{"compound": "monoclinic HfO₂", "system": "complex formed by a Cu interstitial and an Y substitutional on Hf, charge -1, spin 1/2, about C1 symmetry, nucleus: Cu with 3 O at 1.94 to 2.19 Å and 4 Hf at 2.57 to 2.75 Å, part of the defect and with the most spin", "method": "r2SCAN on HSE06 geometries", "remark": "not checked against measurements; this charge is never the stable one", "⁶³Cu quadrupole coupling constant CQ [MHz]": -43.5}
{"compound": "Si(100)-(2×1):F with one F per dimer atom", "system": "etch step (*Si)2(*SiF)SiF + CF3(g) → (*Si)(*SiF)SiF(CF3) + *Si• (CF3• breaking the Si-Si back bond), computational cell spanning 1.18 nm² in the surface plane", "method": "rev-vdW-DF2//r2SCAN+rVV10", "remark": "not checked against measurements", "energy of adsorption before reaction (negative = favourable) [eV]": -0.20, "ΔE (separated reactants → product) [eV]": -0.70}
{"compound": "thermal-mode ALD Mo on Mo(111) (precursor: Mo(CO)₆, co-reactant: O₂)", "system": "doses: 10 Pa for 2 s then 100 Pa for 10 s, with 5 s purges", "method": "a mean-field microkinetic model on optB88-vdW//rev-vdW-DF2 (worse than guessing on published processes)", "remark": "this model missed its lab check; the model has no sink for the precursor's carbon, so any that stays limits growth; saturation is unsure, as dense layers rebuild the surface; unlimited, CVD-like growth from an endless supply of gas, with solid C favoured; the precursor alone deposits more if its residues can form a compound", "net Mo GPC at 200 °C [atoms/nm²]": 190, "net Mo GPC at 300 °C [atoms/nm²]": 25000, "net Mo GPC at 400 °C [atoms/nm²]": 17000}
{"compound": "zero-bias junction of FE Hf₀.₅Zr₀.₅O₂(001) (Pca2_1) with Ti-terminated TiN(111) on both sides", "system": "8 cation layers, ordered alloy, rock-salt TiN pseudomorphic to the film, abrupt, single domain, P = 0 for cubic fluorite, electrode metal of the first plane at the top interface substituted by Ta, P pointing at the top interface", "method": "RPBE on r2SCAN+rVV10 geometries", "remark": "not checked against measurements; the reference film became distorted at an interface", "shift of the top interface's electron barrier from the unmodified interface's [eV]": 0.85}
{"compound": "Ga₂O₃ in the amorphous phase", "system": "O atom (bonded to 3 Ga; 3.57 Å from the defect) at interstitial H (charge -1; as H on metal; nearest metals Ga at 1.7 Å, Ga at 1.8 Å, Ga at 2.6 Å, Ga at 2.9 Å and Ga at 3.2 Å)", "method": "DFT (r2SCAN)", "remark": "such values missed their lab check; a learned potential made the glass; usually not the lowest form at this charge", "¹⁷O quadrupole coupling constant (C_Q) [MHz]": 4.78, "quadrupolar asymmetry parameter ηQ": 0.24}
{"compound": "initially bare tetragonal SrTiO3(001), TiO2-ended, after replacing 0.8 O per nm² by S", "system": "simulation cell with a 1.21 nm² cross-section parallel to the surface", "method": "r2SCAN+rVV10", "remark": "a rebuilt layer, which a real surface needn't reach", "mean net atomic charge (Bader) before modification, surface Ti that gains 1 added S neighbours [e]": 2.29, "average initial length of the Ti–O back bonds left unbroken by the modification, for surface Ti atoms that bond to 1 added S [Å]": 1.924, "mean d(Ti–O) of intact back bonds, post-modification, surface Ti with 1 added S [Å]": 1.919}
{"compound": "the gas-phase ligand exchange RuCl4 + Al(C2H5)3 → Ru(C2H5)Cl3 + Al(C2H5)2Cl", "method": "CCSD(T)//ωB97X-D3(BJ)", "remark": "not checked against measurements; a ground state's spin is unsure", "enthalpy change of the reaction at 298 K [kJ mol⁻¹]": -169.2}
{"compound": "a 5-atom Nb cluster on α-cristobalite SiO2(101) with 4.9 F per nm²", "system": "lowest form found, unreacted with the surface", "method": "DFT-PBEsol", "remark": "the same calculation in r2SCAN+rVV10 missed its lab check; rests on an intact structure that is metastable against reacting with the surface; the program warned about an electronic state", "average energy per atom needed to remove all atoms of the cluster from the surface to vacuum as free atoms [eV]": 4.79}
{"compound": "beta-N₄Si₃", "space_group": "P6₃/m", "system": "complex formed by a Mg substitutional on Si and a Mg substitutional on Si, most stable geometry for each charge state", "method": "hybrid DFT (HSE06)", "remark": "not checked against measurements", "relaxation volume ΔV_rel of the -2 charge state, Fermi energy at the valence band edge [Å^3]": 15.4, "Ω_rel for q = -2 with EF at the conduction-band minimum [Å^3]": 11.0, "formation energy shift per percent of tensile biaxial (001) strain, q = -2, at EF = EV [meV/%]": -444, "strain derivative of the defect formation energy for uniaxial stress along [100] (tensile strain positive), charge state -2, EF at the VBM, minimum over defect orientations [meV/%]": -187, "upper limit over orientations of the formation energy vs. tensile strain slope, uniaxial stress along [100], charge -2, Fermi energy at the valence band edge [meV/%]": -91}
{"compound": "aqueous [Bi(CH3N5)(OH)2(H2O)3]⁺", "system": "distorted octahedral, singlet, ligand bound by 1 ring N, protonated at ring N; ligand, in any protonation state: 5-aminotetrazolate", "method": "ωB97M-V/SMD//B3LYP-D4 with no outer waters", "Bi–N(ring) Wiberg bond index": 0.35, "lowest Bi–OH WBI": 0.61, "Bi–OH Wiberg bond order (highest value)": 0.66, "smallest Bi–O(water) Wiberg bond index (WBI)": 0.11, "largest Bi–water Wiberg bond order": 0.18}
{"compound": "wurtzite GaN", "space_group": "P63mc", "system": "Sc on Ga's site next to a vacancy of N, charge +2, spin 1/2, about Cs symmetry, nucleus: Ga with 4 N at 1.92 to 1.98 Å, 6.35 Å from the atom with the most spin, mean of 2 alike", "method": "DD-PBE0 on HSE06 geometries", "remark": "rough, as it's sensitive to the k-mesh; the isotropic part lacks core polarization", "isotropic hyperfine parameter a(⁶⁹Ga) [MHz]": 20.9, "axial hyperfine coupling constant b of ⁶⁹Ga (with A∥ = a + 2b) [MHz]": 1.45}
{"compound": "the aqueous oxidation of the Ge-Ge bond of GeH(GeH3)2-GeH3 (a cluster model of germanium) by H2O2 with HF", "system": "3 further explicit waters, etchant at 1 mol/L, its parts already together, one-step oxidation", "method": "LC-ωPBE-D3(BJ)/SMD//B3LYP-D4", "remark": "this method missed its lab check; the change with temperature is unreliable; B3LYP-D4 and ωB97M-V disagree, so the saddle may be misplaced; ωB97M-V's barriers for Ge and SiGe are far above those from measured etch rates", "decadic logarithm of the Eyring–Polanyi rate per bond in s⁻¹ at 80 °C with the pre-formed etchant complex at 1 mol dm⁻³": -15.9}
{"compound": "CH₂ adsorbed on Ir(111) precovered with 2.5 Me-amd per nm²", "system": "1.61 nm² cell, Me-amd: N,N'-dimethylacetamidinate", "method": "rev-vdW-DF2", "net charge of the adsorbed species by Bader analysis [e]": -0.29, "ΔΦ_ads [eV]": -0.05, "maximum harmonic vibrational wavenumber of the adsorbate [cm^-1]": 2938}
{"compound": "single W adatom on the Ta(110) surface whose outermost layer is one-quarter Pd", "method": "r2SCAN+rVV10", "remark": "not checked against measurements; the added element's arrangement is assumed", "lowest-barrier direction's hop activation energy [eV]": 1.391, "exchange diffusion barrier with a surface atom [eV]": 0.981}
{"compound": "bare, unpassivated (001) surface of the C54 polymorph of TiSi₂", "system": "surface Ti atom (bonded to 8 Si, and to Cl and Mo of the adsorbate; level with the adsorbate-free surface's top heavy atom; one of 2 alike) beside intact adsorbed MoCl5, surface coverage 0.64 nm⁻²", "method": "RPBE ΔSCF on r2SCAN+rVV10 geometries", "remark": "its lab check passed, but had no case like this; the thin slab distorts; the surface is metastable, as it has a lower form; at best metastable, as a reacted form is lower", "Ti 2p3/2 core-level shift with respect to the substrate line [eV]": 0.63}
{"compound": "amorphous In-Ga mixed oxide with a molar In-to-Ga ratio of 1:1", "system": "O atom (bonded to 3 In and 1 Ga; 3.72 Å from the defect) at an O vacancy holding one H (charge -1; as H on metal; the missing O was bonded to 2 In and 2 Ga; nearest metals Ga at 2.3 Å, In at 2.3 Å, Ga at 2.5 Å, In at 2.7 Å and Ga at 2.8 Å)", "method": "DFT (r2SCAN)", "remark": "such values missed their lab check; a learned potential made the glass; it may ionize in a larger cell; metals trap two of the electrons, and in HSE06 such forms are almost never as stable as charge +1", "¹⁷O quadrupole coupling constant (C_Q) [MHz]": 2.41, "quadrupolar asymmetry parameter ηQ": 0.48}
{"compound": "cubic CTi", "space_group": "Fm3̄m", "system": "Cl interstitial, Cl on the C site with the host atom pushed off it, p(Cl₂) = 1 bar, assuming no compound formation", "method": "DFT (r2SCAN)", "remark": "not checked against measurements; the lowest interstitial has a host atom off its site, which may take a high barrier to reach", "base-10 logarithm of the solid solubility of chlorine at 100 °C in atoms per matrix atom": -54.1, "base-10 logarithm of the solid solubility of chlorine at 400 °C in atoms per matrix atom": -31.6, "base-10 logarithm of the solid solubility of chlorine at 800 °C in atoms per matrix atom": -21.1}
{"compound": "the reaction RuF* → Ru* + F* on Ru/Si-terminated CsCl-type RuSi(110) precovered with 4.1 F per nm²", "system": "0.97 nm² cell", "method": "r2SCAN+rVV10//rev-vdW-DF2", "remark": "the same calculation in rev-vdW-DF2 missed its lab check on clean surfaces' barriers; the surface itself rearranges", "activation energy from the adsorbed reactant [eV]": 1.03, "reverse reaction barrier with respect to separately adsorbed products [eV]": 0.63, "coverage-induced shift of the transition-state energy from its clean-surface value, both relative to the gas phase [eV]": 0.01}
{"compound": "amorphous In-Ga mixed oxide with a molar In-to-Ga ratio of 3:1", "system": "O atom (bonded to 1 In and 2 Ga; 3.04 Å from the defect) at an O vacancy (charge +2; the missing O was bonded to 3 In and 1 Ga; nearest metals Ga at 2.0 Å, In at 2.3 Å, In at 2.7 Å, In at 2.8 Å and In at 3.1 Å)", "method": "DFT (r2SCAN)", "remark": "such values missed their lab check; a learned potential made the glass", "¹⁷O quadrupole coupling constant (C_Q) [MHz]": 5.55, "quadrupolar asymmetry parameter ηQ": 0.19}
{"compound": "the gas-phase abstraction Cu(acac)2 + O → Cu(CH3C(O)CHC(CH2)O)(acac) + OH", "system": "acac: acetylacetonate", "method": "r2SCAN-D4//ωB97X-D3(BJ)", "remark": "the same calculation in ωB97M-V missed its lab check on activation energies", "activation enthalpy ΔH‡ at 298 K for the doublet pathway from isolated reactants [kJ mol⁻¹]": -5.9}
{"compound": "Zn-Hf co-doped wurtzite GaN with 8.33% Zn and 8.33% Hf on the cation sites", "system": "(0001) thin film under +2% biaxial strain, one quasirandom Ga₄₀Zn₄Hf₄N₄₈ supercell, monodomain state", "method": "r2SCAN+rVV10", "remark": "not checked against measurements", "elastic constant C11 [GPa]": 301, "elastic constant C12 [GPa]": 113, "elastic constant C13 [GPa]": 99, "elastic constant C33 [GPa]": 299, "elastic constant C44 [GPa]": 90}
{"compound": "interstitial H near the interface of orthorhombic HfO2(100) on amorphous SiO2", "system": "4.0 Å into the orthorhombic HfO2 from interface 2, bonded to 1 O at charge +1, bonded to 3 Hf at charge -2", "method": "TASK", "remark": "one site in one model; a metastable level in HSE06; the H stays a proton, with its electrons on the stack's own atoms; the same calculation in HSE06 missed its lab check", "(+1/0) charge transition level above the VBM of orthorhombic HfO₂ [eV]": 4.94, "(0/-1) charge transition level above the VBM of orthorhombic HfO₂ [eV]": 1.67}
{"compound": "the reaction Hf(CH3)2(Cp)* → Hf(CH3)2* + (Cp)* on Si-terminated HfSi(210) (axes b < c < a)", "method": "harmonic transition-state theory on rev-vdW-DF2", "remark": "this method missed its lab check on barriers; DFT didn't follow the whole path", "log10 of the forward rate constant in s⁻¹ at 200 °C": -0.6, "log10 of the forward rate constant in s⁻¹ at 300 °C": 2.0, "log10 of the forward rate constant in s⁻¹ at 400 °C": 3.8, "log10 kb (s⁻¹ per site, unit coverages) at 300 °C": 7.9}
{"compound": "(Ba, Hf) co-substituted perovskite SrTiO₃ (6 Ba on Sr sites and 6 Hf on Ti sites per 8 formula units)", "system": "Cm (No. 8), single SQS cell at zero stress, a ≤ b ≤ c in the pseudocubic setting", "method": "PBEsol on r2SCAN+rVV10 geometries", "remark": "this method missed its lab check", "optical dielectric constant along the a axis": 4.98, "high-frequency dielectric constant along b": 4.98, "high-frequency relative permittivity parallel to the c axis": 4.82}
{"compound": "amorphous Ga-Zn mixed oxide with a molar Ga-to-Zn ratio of 1:5", "system": "O atom (bonded to 5 Zn at 2.00 to 2.31 Å), quenched sample no. 5, free of defects", "method": "DFT (r2SCAN)", "remark": "such values missed their lab check; a learned potential made the glass", "¹⁷O quadrupole coupling constant (C_Q) [MHz]": 4.53, "quadrupolar asymmetry parameter ηQ": 0.16}
{"compound": "the reaction N2H4* → 2 NH2* on Ru(10-15) precovered with 1.2 chd per nm²", "system": "1.69 nm² cell, chd: 1,3-cyclohexadiene", "method": "RPBE//rev-vdW-DF2", "activation energy from the adsorbed reactant [eV]": 0.21, "reverse reaction barrier with respect to separately adsorbed products [eV]": 2.66}
{"compound": "saturated AlN(101̄0) with one Al–NH₂ bond per topmost Al and one N–H bond per topmost N", "system": "band of the N-H stretch of NH bonded to three Al (one mode per cell) at the reacting site before the step N-H* + N-Hf(NH2)3* → (N)2Hf(NH2)2* + NH3 (earlier: HfCl4 binds at N-H and loses Cl as HCl, then NH3 replaces the grafted group's Cl with NH2, releasing HCl (three times)), cell covering 0.9 square nanometres", "method": "DFT-PBEsol", "remark": "another conformer than in r2SCAN+rVV10", "ω_harm [cm^-1]": 3356}
{"compound": "H_i in the interfacial region of SiO₂ on Si(001)", "system": "depth 0.4 Å in amorphous SiO₂ measured from interface 1, 1 O bonds in the +1 charge state, 1 Si bonds in the -1 charge state, EF at VBM(Si), chemical potential from isolated H₂", "method": "HISS", "remark": "one site in one model; its rebonding leaves an atom further out short of a bond; not checked against measurements", "ΔEf, charge state 0 [eV]": 1.52}
{"compound": "Hf₀.₅Zr₀.₅O₂:Ce (12.5 cat%) in the monoclinic P21/c phase", "system": "on a (111) polar-phase template at +2% epitaxial strain, in its own energetically favored orientation, one Hf₁₄Zr₁₄Ce₄O₆₄ quasirandom configuration", "method": "DFT-PBEsol", "remark": "not checked against measurements", "energy relative to the polar orthorhombic Pca2_1 film [meV per formula unit]": -1.3}
{"compound": "the gas-phase abstraction Si(CH3)3(N(CH3)2) + F → Si(CH2)(CH3)2(N(CH3)2) + HF", "method": "ωB97X-D3(BJ)", "d(C-H) for the reacting bond of reactant 1 [Å]": 1.10, "C-H Mayer BO (reacting bond, reactant 1)": 0.92, "reaction-centre C charge in the first reactant by Hirshfeld partitioning [e]": -0.24}
{"compound": "amorphous In-Ga-Zn-O (In:Ga:Zn = 3:2:1)", "system": "O atom (bonded to 1 In, 1 Ga and 2 Zn; 3.60 Å from the defect) at an O vacancy holding one H (charge +1; as H on metal; the missing O was bonded to 1 In, 2 Ga and 1 Zn; nearest metals Ga at 1.9 Å, In at 2.4 Å, Zn at 2.5 Å, Ga at 2.6 Å and Ga at 3.5 Å)", "method": "HSE06 on r2SCAN geometries", "remark": "such values missed their lab check; a learned potential made the glass", "¹⁷O quadrupole coupling constant (C_Q) [MHz]": 2.12}
{"compound": "bare, unpassivated (101) surface of the anatase polymorph of TiO₂", "system": "surface Ti atom (bonded to 5 O, and to Cl of the adsorbate; 0.8 Å below the adsorbate-free surface's top heavy atom; one of 2 alike) beside reacted SiCl4 (split into Cl3Si (on O and Ti) and Cl (on Ti)), surface coverage 0.86 nm⁻²", "method": "PBEsol ΔSCF on r2SCAN+rVV10 geometries", "remark": "its lab check passed, but had no case like this; its calibration, in a metal, may not carry over; other products may be lower; less sure for a transition metal in a compound", "binding energy Eb of the titanium 2p3/2 level with respect to the vacuum level of the surface without adsorbates (calibrated to one measured line) [eV]": 462.81}